| Formula | Symmetry | Theory | Remark | Total magnetic moment per atom [μ_B/atom] |
|---|---|---|---|---|
| Si4H | P2/m | GGA-PBE | - | 0.00 |
| Fe3Co3As2S | P-62m, hexagonal | GGA-PBE | - | 0.66 |
| LaWN3 | C2/m, monoclinic | r²SCAN | - | 0.00 |
| TaOF3 | I-4, tetragonal | r²SCAN | - | 0.00 |
| LiTi2S4 | P-3m1, trigonal | r²SCAN | - | 0.00 |
| V2Re3B3 | I4cm, tetragonal | r²SCAN | - | 0.00 |
| cubic CsSrCl3 | Pm-3m, cubic | r2SCAN+rVV10 | - | 0.00 |
| Cs3As | P63/mmc, hexagonal | r²SCAN | - | 0.00 |
| TcMn2P2 | P42/nmc | r²SCAN | - | 1.07 |
| Na5Ti3O8 | R-3m | r2SCAN+rVV10 | the magnetic order is undecided | 0.00 |
| AgAlSe2 | P3m1, trigonal | HSE | - | 0.00 |
| NaBaCdAs2 | Pmmm | HSE | - | 0.00 |
| Co2Si3 | P-4c2, tetragonal | DFT-LDA | - | 0.00 |
| Mn6FeGaSi2 | I4/m, tetragonal | r²SCAN | - | 0.42 |
| LiPF6 | R-3, rhombohedral | GGA-PBE | - | 0.00 |
| La2Cd3O2Br8 | P-3m1 | r2SCAN+D4 | - | 0.00 |